ordered Ge0.25Si0.75 in P-4m2, no. 115, Ru(i), an ordered alloy
functional: r2SCAN with HSE06 band edges
remark: a lower state may be missing; less sure for a partly filled d or f shell; this method missed its lab check
donor level (0/+1) above Ev: 0.22 eV
donor level (0/+1) below Ec: 0.71 eV

β-Si3N4(0001) with 6.0 NH2 and 6.0 NH per nm², C atom (in C7H9Ru; bonded to 3 C and Ru) of the adsorbed product of the step N-H* + Ru(EtCp)2 → N-Ru(EtCp)* + EtCpH, coverage 0.67 per nm²
functional: HSE06 ΔSCF on r2SCAN+rVV10 geometries
remark: not checked against measurements; the product may have lower forms
core-level C 1s binding-energy shift (relative to C bonded to 3 C and Ru in gaseous Ru(EtCp)2): -0.91 eV

transition state of the gas-phase protolysis MoH2Cp2 + HCOOH → MoH2(HCOO)Cp + CpH, triplet path
functional: ωB97X-D3(BJ)
distance between the Mo and C atoms of the bond being broken: 2.37 Å
breaking-bond Mo-C MBO: 0.89
distance between the H and O atoms of the bond being broken: 1.22 Å
breaking-bond H-O MBO: 0.47
d(Mo–O) of the forming bond: 2.14 Å
Mo–O Mayer bond order (forming bond): 0.34

Cl_O defect in a-Ga-Zn-O (Ga/Zn = 1/5), charge -1, as a chloride ion, with two electrons trapped near it, with Cl bonded to Zn at 2.31 Å, Zn at 2.33 Å
functional: r²SCAN
remark: a learned potential made the glass; the ion has left its site, so it's more like an interstitial near a neutral vacancy
highest local vibrational mode frequency of the defect (harmonic, frozen host): 258 1/cm
net Bader charge of that chlorine atom: -0.66 e

am-InGaZnO4, O atom (neighbours Zn at 1.90 Å (which has 3 O), In at 2.08 Å (5 O), In at 2.12 Å (6 O); 2.55 Å from the defect) at interstitial H (charge 0; as H on metal; nearest metals Zn at 1.7 Å, Zn at 2.0 Å, Ga at 2.7 Å, Zn at 2.9 Å and In at 3.2 Å)
functional: r²SCAN
remark: a learned potential made the glass; this form is never the stable one in HSE06
s-orbital spin population in the atom's PAW sphere: 0.003 electrons
α minus β p-electron population in the atom's PAW sphere: 0.098 electrons

Ru in P6_3/mmc, no. 194, step running along the [-12-10] direction on the (10-10) facet, unreconstructed, terrace ending in a close pair of planes, one layer high, from the vicinal (40-41) surface with terraces 16.9 Å wide, lowest-energy edge termination in PBEsol, whose least coordinated atom is Ru with 8 neighbours, for the Ru atom with 9 neighbours within 3.15 Å
functional: GGA-PBEsol
atomic shift from the bulk-truncated position perpendicular to the vicinal plane (positive toward the vacuum): -0.05 Å
average relative bond-length change Δd/d_bulk: -0.8 %
occupied d-band center relative to the Fermi level: -2.75 eV

reaction Zr(CH3)(Cp)* → Zr(Cp)* + CH3* on Si-terminated ZrSi2(021) (axes c < a < b)
functional: RPBE//rev-vdW-DF2
reaction barrier measured from the adsorbed reactant: 0.09 eV

ZB Al0.67Sc0.33N containing 12.5% lutetium (cation basis), stress-free, one quasi-random Al26Sc16Lu6N48 cell
functional: r2SCAN+rVV10
cell volume per cation: 24.65 Å3

the gas-phase reaction Ir(iPr-amd)(chd) + NH3 → Ir(NH2)(chd) + HiPr-amd, chd: 1,3-cyclohexadiene, iPr-amd: N,N'-diisopropylacetamidinato
functional: PBE0-D3(BJ)
remark: not checked against measurements
enthalpy of reaction at 298 K: 94.8 kJ mol⁻¹
entropy change of the reaction at 298 K and 1 bar: 48 J/(mol K)

amorphous In-Zn oxide (In:Zn = 1:1), Zn atom (bonded to 4 O at 1.92 to 2.04 Å), defect-free, quenched sample 1
functional: HSE06 on r2SCAN geometries
remark: such values missed their lab check; a learned potential made the glass
C_Q(⁶⁷Zn): 18.8 MHz

KNbO3 perovskite, (001) film at -3% biaxial strain, space group P4mm, pseudocubic axes a ≤ b
functional: DFT-LDA
remark: not checked against measurements
average polar displacement of Nb along a: 0.000 Å
mean polar displacement Δ_Nb along b: 0.000 Å
average polar shift of Nb in the c direction: 0.230 Å

aqueous complex formation ([Pd(H2O)4]^2+ + CH2N5^- = [Pd(CH3N5)(OH)(H2O)2]^+ + H2O), ligand, in any protonation state: 5-aminotetrazolate
functional: r2SCAN-D4/SMD//B3LYP-D4 with no outer waters
remark: the same calculation in ωB97M-V/SMD missed its lab check; the method's mean absolute error on like measurements is 8.8 log units
log K for binding at 25 °C: 21.9

polar orthorhombic (Pca21) ZrO2 with Y on 12.5% of the cation sites and Ta on 12.5% of the cation sites, stress-free, one quasi-random Zr24Y4Ta4O64 cell, single domain, axis 1 the long one and 3 along the polarization as counted from fluorite
functional: HSE
remark: not checked against measurements
C11: 290 GPa
C22: 380 GPa
C33: 371 GPa
C23: 121 GPa
C13: 79 GPa
C12: 110 GPa

Ni adatom on Ni/Si-terminated fluorite NiSi2(110), ideal cut
functional: r2SCAN + transition-state theory with r2SCAN vibrations
remark: this method missed its lab check on pure metals' adatoms; which defect holds an off-stoichiometry is unsure; this ideal face wouldn't be stable in equilibrium
lg(δD) for surface mass transport parallel to [-110], δD in cm³/s, T = 100 °C, stoichiometric crystal: -45.5
lg(δD) for surface mass transport parallel to [-110], δD in cm³/s, T = 300 °C, stoichiometric crystal: -32.5
lg(δD) for surface mass transport parallel to [-110], δD in cm³/s, T = 400 °C, stoichiometric crystal: -28.8

CHCHCH_ad → CHCHC_ad + H_ad on δ-Ni2Si (100) (Ni-terminated, axes b < a < c)
functional: rev-vdW-DF2
r(C···H) of the scissile bond in the transition structure: 1.74 Å
ν‡ (magnitude of the imaginary frequency, fixed slab): 608 1/cm
q_ads(TS), net Bader charge: -1.29 e
zero-point energy correction to the forward activation energy: -0.15 eV

Ti(CH3)Cl3* dissociation to Ti(CH3)Cl2* + Cl* on the (110) face of the γ phase of TiAl, Al-terminated
functional: RPBE//rev-vdW-DF2
remark: this method puts whole depositions too far uphill; may include the slab's own magnetism
reaction energy relative to isolated adsorbed species, without coadsorbate interactions: 0.33 eV